Calculated properties

compound; space group; case; theory; remark; result
CaP₂; Pna2₁, No. 33; -; AFQMC on cohesion (with the RPA's size correction); -; "atomisation energy per atom calculated with AFQMC 3.66 eV/atom; ratio of the correlation contribution to the total cohesive energy 49 %"
Mn6Fe7; I4/mmm; -; r2SCAN meta-GGA; -; volume 13 Å^3/atom
Ti₄Cr₂Ge₅; Ibam, No. 72; -; r2SCAN+DMFT at 600 K with a fixed double counting, paramagnetic; -; "band gap of the paramagnetic state from DMFT 0.0 eV; DMFT mass enhancement 1.33; Sommerfeld parameter γ per f.u. in dynamical mean-field theory (DMFT) 25.1 mJ/(mol K²); largest DMFT instantaneous local moment m_inst along the spin quantisation axis 2.04 Bohr magnetons; maximum persistent local magnetic moment along one axis in the paramagnetic state (DMFT) 0.51 Bohr magnetons"
NaGaH₃; P2₁/c, No. 14; -; HSE06 hybrid DFT; -; calculated minimum direct energy gap 4.63 eV
MgMoN2; P63/mmc; -; r2SCAN meta-GGA; -; "mean linear thermal expansion coefficient at 300 K within the full quasi-harmonic approximation (r2SCAN) 5.6 10⁻⁶/K; r²SCAN fraction of the positive part of CTE(300 K) compensated by modes with γ_i < 0 0.00 %"
VSb₄O₁₂; P1, No. 1; -; r2SCAN+U; the magnetic order is undecided; "maximum magnetic moment on an individual atom 0.78 Bohr magnetons; saturation magnetic polarisation J_s 0.06 T; magnetic energy difference ΔE = E_other − E_FM (lowest-energy other order) 0.0 meV per magnetic atom"
CrTiSbO₆; P4₂nm, No. 102; -; r2SCAN+U; -; magnetic moment per atom 0.0 μB/atom
CuFeO₃; R3̄, No. 148; -; spin-polarised G₀W₀@r2SCAN; -; energy separation from the CBM up to the lowest empty d state in one-shot GW on r2SCAN 0.00 eV
Mg₂AsN₃; Cmc2₁, No. 36; -; r2SCAN meta-GGA; -; magnetic moment per atom 0.0 μB/atom
RbNaO; P4/nmm, No. 129; -; HSE06 hybrid DFT; -; calculated energy gap 3.7 eV
Fe3C-type Pt₃Si (101); -; -; r2SCAN meta-GGA; -; surface energy per unit area 1.6 J/m^2
AuScS₂; R3̄m, No. 166; -; r2SCAN meta-GGA; -; formation energy per atom -1.4 eV/atom
NaLiFe₂Sn₄O₁₂; C2, No. 5; -; the RPA on the spins' coupling (on r2SCAN+U's orbitals); -; RPA energy gain of ferromagnetic over antiparallel alignment -9 meV per magnetic atom
Ba₂GaPS₅; Pnma, No. 62; NM calculation; r2SCAN+rVV10; -; bulk modulus B 32 GPa
Na2CuAs; Cmcm; -; HSE06 hybrid DFT; -; "calculated minimum direct energy gap 1.39 eV; calculated E_g (with SOC) 1.27 eV"
Ni₅Ir (100); C2/m, No. 12; -; r2SCAN meta-GGA; -; WF 4.5 eV
Li₃Cr₄O₈; R3̄m, No. 166; -; r2SCAN+U; -; "maximum magnetic moment on an individual atom 2.39 Bohr magnetons; saturation magnetic polarisation J_s 0.00 T; magnetic energy difference ΔE = E_other − E_FM (lowest-energy other order) -11 meV per magnetic atom"
FeSi-type TcSi; -; -; r2SCAN meta-GGA; -; magnetic moment per atom 0.0 μB/atom
Sr₂(O₂)F₂; C2/m, No. 12; -; DD-r2SCANH with spin-orbit coupling; -; calculated energy gap 7.6 eV
ZnBeTe2; P-4m2; -; HSE06 hybrid DFT; -; calculated minimum direct energy gap 2.79 eV
CaPtO₃ (130); Cmcm, No. 63; -; r2SCAN meta-GGA; -; ionization energy 4.3 eV
Bi3Sb2Te2; C2/m; -; r2SCAN+rVV10; -; "shear modulus G 13 GPa; E-modulus 34 GPa"
TiMnFe₄; P3̄m1, No. 164; -; r2SCAN meta-GGA; -; "shear modulus G 56 GPa; E-modulus 145 GPa"
Cu₂FeO₂(BO₃); P2₁/c, No. 14; -; r2SCAN+U, by a search for non-collinear orders; -; net moment μ_net with unconstrained spin directions 0.00 μB per formula unit